* orthorhombic InAl$_{3}$P$_{3}$As (No. 38), at 1 GPa: PET-OMat-S (machine-learned potential) atomic volume 22 Å³/atom